Calculated properties

AlCl3 adsorbed on Al-terminated RuAl(100) precovered with 11.2 CO per nm², 1.07 nm² cell
functional: rev-vdW-DF2
remark: it may split as it lands
net QTAIM charge on the adsorbate: 0.04 e
Δφ on adsorption: 0.25 eV
maximum harmonic vibrational wavenumber of the adsorbate: 595 1/cm